Computed values

With r2SCAN, from the optical spectrum, we obtain for TmNi6Ge6 (Immm) a Drude plasma frequency of 3.35 eV.

Calculations on KTa3O8 (P21/c) with r²SCAN yield a mean atomic volume of 13.0 Å^3/atom.